sinoite (disilicon dinitride oxide), B-N pair (B_{Si}–N_{O}), charge state +2, C1 symmetry by RPBE at r2SCAN's lattice (remark: the ground state's spin is unsure) → N–N bond length at the defect 1.296 Å, smallest bond length r(B–N) at the defect centre 1.389 Å